Sulfur substituting for oxygen in cubic strontium titanium trioxide (#221) (1 in 24) was studied in DFT-PBE (remark: doubtful: it includes the strain energy of another functional's geometry), where its ΔE_sub equals 4.45 eV.
Within DFT (LDA), phosphorus substituting for carbon in rhombohedral TaNbCN (#160) (1 in 7) is found to have a ΔE_sub of 2.13 eV.
P substituting for O in SrCaO2 (R-3m) (1 in 14) was studied in DFT (LDA), where its ΔE_sub equals 7.34 eV.
Sb substituting for Ta in TaWN2 (Pmm2) (1 in 8) was studied in DFT-PBEsol, where its ΔE_sub equals 5.26 eV.